Calculated properties

Formula; System; Functional; Remark; Standard Gibbs energy change at 25 °C [kJ/mol]
the aqueous conversion of [SiO2(C6H5O3)(OH)]²⁻ (tetrahedral, singlet, ligand bound by 1 phenolic O) to [Si(C6H5O3)(OH)5]²⁻ (octahedral, singlet, ligand bound by 1 phenolic O); "balanced by liquid water; ligand, in any protonation state: maltolate"; LC-ωPBE-D3(BJ)/SMD//B3LYP-D4 with no outer waters; not checked against measurements; 31.1